Within hybrid DFT (HSE06), the Cd_Si defect in β-N4Si3 (charge -2) (remark: its small supercell probably lowers the symmetry) is found to have a smallest eigenvalue of the on-site force-constant matrix of Cd of 14.8 eV/Å², a Cd self-force constant in the principal direction of intermediate stiffness of 17.5 eV/Å² and a largest eigenvalue of the on-site force-constant matrix of Cd of 22.2 eV/Å².